Calculated properties

crystal; system; method; remark; adsorption energy, defined as E(adsorbate/surface) − E(surface) − E(free adsorbate) [eV]
1,3-dimethylimidazol-2-ylidene adsorbed on Ru(0001), with a full layer of H in fcc hollows; coverage 0.99 per nm², intact; rev-vdW-DF2; "not checked against measurements; at best metastable, as a reacted form is lower in r2SCAN+rVV10"; -1.01
SnCl4/anatase TiO2(101) adsorption system with a bare substrate; non-dissociative adsorption, θ = 0.86 nm⁻²; ωB97M-V//r2SCAN+rVV10; not checked against measurements; -1.54